First-principles data

Calculations on one HF molecule in Si36O75H6 model of amorphous SiO2 with a 1:6 OH-to-Si ratio with transition-state theory on rev-vdW-DF2 on r²SCAN+rVV10 geometries (remark: not checked against measurements; the glass is a bond-switching model; may hold only below about 10^1 Pa; uncertain by an order of magnitude or more; a real film may be far more permeable; in some cells a lower path may be missing) yield a log10 permeability in mol/(m s Pa) at 25 °C (dilute-gas limit, median of 5 cells) of -18.7.